The reaction Ir(MeCp)(chd) → Ir(MeCp)* + chd (Ir(MeCp)(chd) = (1,3-cyclohexadiene)(methylcyclopentadienyl)iridium) on a-Si₃N₄ slab terminated by NH₂ (4.3 nm⁻²) and NH (4.3 nm⁻²) (1.16 nm² surface unit cell) was studied in rev-vdW-DF2//r2SCAN+rVV10 (remark: not checked against measurements; its edge-sharing tetrahedra may be unusually reactive; one patch of a glass that a learned potential made; the slab has a lower form), where its ΔEr for forming the adsorbed products from the non-interacting reactants equals 1.67 eV, its ΔE_rxn (separated reactants → separated products) equals 2.00 eV and its desorption energy of the gaseous by-product equals 0.33 eV.
The reaction N-H* + HfCl4 → N-HfCl3* + HCl on Si(100)-(2×1), with one NH2 and one H on each dimer, and every NH2 on the same side of the row (1.18 nm² cell, gas at 10 Pa) was studied in transition-state theory on rev-vdW-DF2//r2SCAN+rVV10 (remark: this method missed its lab check on sticking probabilities; with estimated vibrations), where its log k (base 10, k in s⁻¹) for the surface reaction from the adsorbed state at 250 °C equals 3.9.
Within ωB97M-V//r2SCAN+rVV10, the reaction Mo(C6H6)(C6H6·H)* + H2 → MoH(C6H6)* + C6H6·H2 on methylated amorphous SiO2 (a model of SiOCH), with 2.8 Si-CH3 and 1.4 OH per nm², carrying the product of O-H* + Mo(C6H6)2 → O-Mo(C6H6)(C6H6·H)* (1.45 nm² cell) (remark: not checked against measurements; a lower path may exist; one patch of a glass that a learned potential made; the slab may have a lower form) is found to have an activation barrier from the adsorbed state of 1.19 eV and a transition-state energy referenced to the reactants at infinite separation of 1.11 eV.
Within HSE06-D3(BJ)//r2SCAN+rVV10, MoCl5 adsorbed on a full inhibitor layer of butanethiol (bound by BuSH + OH* → C4H9S* + H2O; 3.3 per nm²), less one molecule per cell, on amorphous HfO2 with 6.7 OH per nm² (1.19 nm² cell) (remark: not checked against measurements; includes a rearrangement of the surface; one patch of a glass that a learned potential made) is found to have a molecular E_ads, negative for exothermic adsorption of -1.84 eV.
Within transition-state theory on r2SCAN+rVV10, tetrakis(dimethylamido)hafnium adsorbed on a full inhibitor layer of hexanethiol (bound by HexSH → C6H13S* + ½ H2; 6.1 per nm²) on W(110) (clean surface) (in-plane cell area 1.48 nm², pressure of the gas 10 Pa) (remark: not checked against measurements; with estimated vibrations) is found to have a log10 of the equilibrium fractional coverage of the molecular (non-dissociated) precursor state at 250 °C, ignoring its reactions of -11.1.
Within optB88-vdW//r2SCAN+rVV10, the reaction C6H18NSi2* → CH2* + C5H16NSi2* at a full inhibitor layer of hexamethyldisilazane (bound by SiMe3(NHSiMe3) → Si2C6H18N* + ½ H2; 1.9 per nm²) on Ru(0001) (clean surface) (1.57 nm² surface unit cell) (remark: r2SCAN+rVV10 missed its lab check on layers' densities and losses; the products may lie far above their lowest places) is found to have a reaction energy ΔE, products in the adsorbed state of -0.18 eV.
The reaction O-H* + Ru(EtCp)(dmpd) → O-Ru(EtCp)* + Hdmpd (Ru(EtCp)(dmpd) = (2,4-dimethylpentadienyl)(ethylcyclopentadienyl)ruthenium) on a-WO₃ surface (4.1 OH nm⁻²) representing the native oxide of tungsten (1.46 nm² surface unit cell) was studied in r2SCAN+rVV10 (remark: this method missed its lab check on barriers; a lower path may exist; one patch of a glass that a learned potential made; the saddle may be that of another motion), where its activation barrier from the adsorbed state equals 0.22 eV, its transition-state energy referenced to the reactants at infinite separation equals -0.89 eV and its largest Ea from a path minimum equals 0.35 eV.
Within transition-state theory on optB88-vdW//r2SCAN+rVV10, the reaction Mo(cht)(CO)3 → Mo(cht)(CO)2* + CO* (and then CO leaves to the gas; Mo(cht)(CO)3 = tricarbonyl(cycloheptatriene)molybdenum) at a full inhibitor layer of ethanol (bound by EtOH → C2H5O* + ½ H2; 6.7 per nm²) on pristine TiN(100) (in-plane cell area 1.78 nm², pressure of the gas 10 Pa) (remark: not checked against measurements; a higher saddle may lie on the way; from a constrained structure, not a true saddle; its electronic state is in doubt; with estimated vibrations) is found to have an Arrhenius activation energy of the reaction from the adsorbed state at 250 °C of 2.29 eV and a log k (base 10, k in s⁻¹) for the surface reaction from the adsorbed state at 250 °C of -11.2.
The reaction [C6H6N]* + NiCp2 → C5H5* + [C6H6N]Ni(C5H5) (NiCp2 = bis(cyclopentadienyl)nickel) at a full inhibitor layer of aniline (bound by aniline → C6H6N* + ½ H2; 5.4 per nm²), less one molecule per cell, on bare Cu(111) (1.48 nm² cell, gas at 10 Pa) was studied in transition-state theory on rev-vdW-DF2//r2SCAN+rVV10 (remark: not checked against measurements; a higher saddle may lie on the way; a lower path may exist; an inhibitor lifts off the surface, over an unknown barrier; from a constrained structure, not a true saddle; with estimated vibrations), where its log10 of net reaction events per site per second at 150 °C, disregarding competing reactions equals -33.6, its log10 of net reaction events per site per second at 250 °C, disregarding competing reactions equals -27.1 and its log10 of net reaction events per site per second at 350 °C, disregarding competing reactions equals -22.7.
Within r2SCAN+rVV10, bis(ethylcyclopentadienyl)ruthenium adsorbed on a full inhibitor layer of bis(dimethylamino)dimethylsilane (bound by SiMe2(NMe2)2 → SiC6H17N2* + ½ H2; 0.7 per nm²) on Co(0001) (clean surface) (1.47 nm² surface unit cell) is found to have a shortest distance from the molecule's H to the surface's Co of 2.47 Å, a Δz of the precursor's Ru from the undisturbed layer's top heavy atom, positive above it of -0.1 Å and a net Bader charge on the adsorbed molecule of -0.10 e.
Within rev-vdW-DF2//r2SCAN+rVV10, the reaction Si-H* + PH2(tBu) → Si-PH(tBu)* + H2 (PH2(tBu) = (tert-butyl)phosphine) on Si0.5Ge0.5(100)-(2×1), with one H on each dimer atom (1.22 nm² cell) (remark: not checked against measurements; one random arrangement of the alloy; the gaseous product is hardly bound there) is found to have a ΔEr for forming the adsorbed products from the non-interacting reactants of -0.07 eV.
Within transition-state theory on ωB97M-V//r2SCAN+rVV10, the reaction O-[C8H11O2Si]* + MoO2Cl2 → O-MoOCl2(O[C8H11O2Si])* at a full inhibitor layer of trimethoxy(phenyl)silane (bound by SiPh(OMe)3 + H* → SiC8H11O2* + CH4O; 1.8 per nm²) on amorphous Al2O3 with 7.2 OH per nm² (1.11 nm² cell, gas at 10 Pa) (remark: not checked against measurements; a higher saddle may lie on the way; an unconfirmed saddle; one patch of a glass that a learned potential made; the slab has a lower form; with estimated vibrations) is found to have a log k (base 10, k in s⁻¹) for the surface reaction from the adsorbed state at 400 °C of 10.5.
Within transition-state theory on r2SCAN+rVV10 (no better than guessing on published processes), the initial uptake of dimethylbis(methylcyclopentadienyl)hafnium with no inhibitor on clean Cu(111) vs. amorphous Al₂O₃ with 7.2 OH/nm² (partial pressure of the precursor: 10 Pa) (remark: this method missed its lab check on sticking probabilities; first steps on ideal surfaces, not a film's selectivity; one patch of a glass that a learned potential made; the limits are for a further step that takes 1 s or no time; the slab has a lower form; this approach missed its lab check on selectivity; uptake on Cu(111) may be too high) is found to have a lower bound on log10 of the ratio of uptake rates, Cu(111) to Al₂O₃, at 150 °C of -4.6, a lower bound on log10 of the ratio of uptake rates, Cu(111) to Al₂O₃, at 250 °C of -4.3, a lower bound on log10 of the ratio of uptake rates, Cu(111) to Al₂O₃, at 350 °C of -3.5, an upper limit of log10(R_Cu(111)/R_Al₂O₃) for uptake at 150 °C of 0.0, an upper limit of log10(R_Cu(111)/R_Al₂O₃) for uptake at 250 °C of -1.9 and an upper limit of log10(R_Cu(111)/R_Al₂O₃) for uptake at 350 °C of -1.7.
Within transition-state theory on HSE06-D3(BJ)//r2SCAN+rVV10, H2 adsorbed on wurtzite CoO(0001) with 5.7 bridging OH per nm² (a model of cobalt's native oxide), carrying the product of Ru(EtCp)2 → C14H17Ru* + H* (by C-H scission, and then H2O leaves to the gas, taking the surface's OH with it) (1.40 nm² surface unit cell) (remark: not checked against measurements; the precursor's own reaction is doubtful) is found to have an Arrhenius activation energy of molecular desorption at 250 °C of 0.03 eV, a log10 k_des (k_des in s⁻¹) for desorption of the intact molecule at 150 °C of 12.3, a log10 k_des (k_des in s⁻¹) for desorption of the intact molecule at 250 °C of 12.4, a log10 k_des (k_des in s⁻¹) for desorption of the intact molecule at 350 °C of 12.4 and a log10 k_des (k_des in s⁻¹) for desorption of the intact molecule at 450 °C of 12.4.
The reaction [C4H9S]* + Hf(NMe2)4 → NMe2* + [C4H9S]Hf(NMe2)3 (Hf(NMe2)4 = tetrakis(dimethylamido)hafnium) at a full inhibitor layer of butanethiol (bound by BuSH → C4H9S* + ½ H2; 5.0 per nm²), less one molecule per cell, on Mo(110), with half a layer of O in threefold hollows (2×1) (1.82 nm² cell) was studied in r2SCAN+rVV10 (remark: not checked against measurements; the reference layer relaxed to a lower form), where its ΔEr for forming the adsorbed products from the non-interacting reactants equals 1.01 eV.
Tricarbonyl(trimethylenemethane)ruthenium adsorbed on a full inhibitor layer of butylphosphonic acid (bound by BuPO3H2 + OH* → PC4H10O3* + H2O; 3.8 per nm²), less one molecule per cell, on disordered RuO2 layer on Ru(0001), with 3.8 OH per nm² (a model of ruthenium's native oxide) (1.57 nm² cell, gas at 10 Pa) was studied in transition-state theory on rev-vdW-DF2//r2SCAN+rVV10 (remark: not checked against measurements; its electronic state is in doubt; one patch of a glass that a learned potential made; the reference layer relaxed to a lower form; with estimated vibrations), where its log10 of the equilibrium fractional coverage of the molecular (non-dissociated) precursor state at 250 °C, ignoring its reactions equals -9.6.
The reaction Ru(dmbd)(CO)3 → C9H9O3Ru* + H* (by C-H scission; Ru(dmbd)(CO)3 = tricarbonyl(2,3-dimethylbutadiene)ruthenium) on bare NiSi(010), in the setting Pnma, whose b is the shortest axis (1.13 nm² cell) was studied in rev-vdW-DF2//r2SCAN+rVV10 (remark: r2SCAN+rVV10 missed its lab check on barriers; a lower path may exist; a lower, reacted state exists; includes a rearrangement of the surface; the slab has a lower form), where its activation barrier from the adsorbed state equals 1.31 eV.
Within transition-state theory on r2SCAN+rVV10, the reaction HfCl4 → HfCl3* + Cl* at a full inhibitor layer of aniline (bound by aniline + OH* → C6H6N* + H2O; 3.3 per nm²), less one molecule per cell, on (0001)-oriented hexagonal La₂O₃ with a hydroxyl-terminated surface carrying 10.0 OH sites per nm² (in-plane cell area 1.20 nm², pressure of the gas 10 Pa) (remark: not checked against measurements; from a constrained structure, not a true saddle; the inhibitors move aside, over an unknown barrier; the slab has a lower form; the surface has many forms, and lower ones may exist; with estimated vibrations) is found to have a log10(A / s⁻¹) for the reaction from the adsorbed state at 250 °C of 13.1 and a log k (base 10, k in s⁻¹) for the surface reaction from the adsorbed state at 250 °C of 8.9.